First-principles data

DFT-PBEsol gives Sb substitution for Si at the (111) TB in MnP-type NiSi (1 solute atom per 1.14 nm²) (remark: not checked against measurements) an energy change on moving the solute from a substitutional site in bulk NiSi to the most stable segregation site of -0.49 eV.